Calculated properties

We ran r2SCAN on Co₃Ni₂Pd (P6̄m2, no. 187) (-1% biaxial strain in the (11-20) plane) and found that its lattice constant a is 2.535 Å, its lattice constant c is 12.16 Å, its density is 9.735 g/cm³, its mean distance to the nearest neighbour is 2.454 Å, its shortest distance from Co to its first shell of neighbours is 2.437 Å and its longest distance from Co to its first shell of neighbours is 2.631 Å.

We ran r2SCAN on Al₄As₇In₄N (R3m, no. 160) (at 3 GPa) and found that its lattice constant a is 4.016 Å, its lattice constant c is 78.75 Å, its density is 5.007 g/cm³, its mean distance to the nearest neighbour is 2.380 Å, its shortest distance from As to its first shell of neighbours is 2.405 Å and its longest distance from As to its first shell of neighbours is 2.611 Å.

We ran rVV10 on InAlS2 (Cm) and found that its lattice constant a is 6.159 Å, its lattice constant b is 12.13 Å, its lattice constant c is 6.150 Å, its density is 3.406 g/cm³, its mean distance to the nearest neighbour is 2.436 Å and its β of the conventional cell is 119.1 °.

We ran r2SCAN on TaGeP (P4/nmm) and found that its lattice constant a is 3.504 Å, its lattice constant c is 7.771 Å, its density is 9.905 g/cm³ and its mean distance to the nearest neighbour is 2.564 Å.